[r2SCAN] orthorhombic O3PbZr, N interstitial: shortest N–O separation, defect charge +5 = 1.35 angstrom, shortest N–O separation, defect charge +3 = 1.29 angstrom, shortest N–O separation, defect charge 0 = 1.38 angstrom, shortest N–O separation, defect charge -1 = 1.48 angstrom